## Bi2WO6 (Aea2)
r2SCAN meta-GGA results
remark: has imaginary modes
high-frequency dielectric constant ε∞: 5.66
refractive index n: 2.38
birefringence δ: 0.047
R (below Eg): 0.167
electronic part of the polarisability (αel): 18.2 Å³ per formula unit
frequency of the highest polar LO mode: 834 cm-1

## Li3Al(BO3)2 (P-1, no. 2)
r2SCAN meta-GGA results
one-dimensional r.m.s. amplitude of vibration of lithium atoms at 0 K: 0.082 Å
one-dimensional r.m.s. amplitude of vibration of aluminum atoms at 0 K: 0.046 Å
one-dimensional r.m.s. amplitude of vibration of boron atoms at 0 K: 0.053 Å
one-dimensional r.m.s. amplitude of vibration of oxygen atoms at 0 K: 0.058 Å

## Co3MnSe4 (P-43m, no. 215)
r2SCAN+U and PBEsol+U results
frequency of the highest polar LO mode: 270 cm-1

## CaTa2O6 (Pnma)
r2SCAN meta-GGA results
dω/dP of the highest-frequency phonon: 3.2 cm-1/GPa
mode Grüneisen parameter γ(ω_max): 0.50
lowest mode gamma of vibrations at 50 cm-1 or higher: 0.21
B: 140 GPa

## Li3CrF6 (Pna21, no. 33)
r2SCAN+U and HSE06 results
wavenumber ν̃ of the most intense IR line: 524 cm-1
IR intensity of the most intense mode: 397 km/mol
total IR intensity: 3198 km/mol
frequency of the highest polar LO mode: 680 cm-1

## BaAsSe3 (P21/c)
r2SCAN and r2SCAN+rVV10 results
εs: 10.2

## In(TeO3)Cl (P21/c, no. 14)
r2SCAN+rVV10 results
highest phonon frequency ω_max: 803 cm-1
highest Γ-point LO phonon wavenumber: 803 cm-1
centroid of the phonon DOS: 299 cm-1
Debye characteristic temperature from the first moment of the phonon spectrum: 574 K
maximum phonon gap: 77 cm-1
zero-point energy correction: 55.6 meV atom⁻¹

## BiScO4 (P2/c), at 300 K
r2SCAN meta-GGA results
lattice heat conductivity: 11 W/m-K
isotopically pure κph: 11 W/m-K
phonon thermal conductivity for a grain size of 100 nm: 6.4 W/m-K
lattice thermal diffusivity αL: 4.5 mm²/s
CV/V: 2.55 MJ/(m³ K)
heat-capacity-weighted anharmonic linewidth-to-frequency ratio in percent: 1.3

## La3Pd4Ge4 (Immm)
r2SCAN meta-GGA results
remark: without LO-TO splitting
top zone-centre optical mode: 226 cm-1

## 4H-ZnSe
r2SCAN + SOC results
intrinsic a-axis conductivity per unit relaxation time (σa/τ) at T = 900 K: 7.1e-05 ×10¹⁸ per Ω m s
undoped electrical conductivity over relaxation time along the c axis at 900 K: 7.4e-05 ×10¹⁸ per Ω m s

## NbBr4 (C2/m, no. 12), absolute temperature 600 K
r2SCAN+rVV10 results
κph ∥ a: 0.35 W/m-K
phonon thermal conductivity along b: 2.0 W/m-K
c-axis lattice thermal conductivity: 0.35 W/m-K

## Zn2PtO4 (P4322), at 600 K
r2SCAN meta-GGA results
κph ∥ a: 8.5 W/m-K
phonon thermal conductivity along b: 8.5 W/m-K
c-axis lattice thermal conductivity: 9.7 W/m-K

## BaTiO3 (C2221, no. 20)
r2SCAN meta-GGA results
largest electronic linear electro-optic coefficient r^el: 0.21 pm/V

## MgCd3Se4 (P-43m, no. 215)
r2SCAN+rVV10 and r2SCAN results
⟨ħω_LO⟩: 27 meV

## V3As2O9 (P4bm, no. 100)
r2SCAN+U+rVV10 results
highest phonon frequency ω_max: 1038 cm-1
highest Γ-point LO phonon wavenumber: 1002 cm-1
centroid of the phonon DOS: 401 cm-1
Debye characteristic temperature from the first moment of the phonon spectrum: 770 K
maximum phonon gap: 92 cm-1
zero-point energy correction: 74.6 meV atom⁻¹

## orthorhombic Pr2SiO4Te
r2SCAN meta-GGA results
average second-order on-site IFC of Pr atoms: 164 N/m
average second-order on-site IFC of Si atoms: 691 N/m
average second-order on-site IFC of O atoms: 256 N/m
average second-order on-site IFC of Te atoms: 94 N/m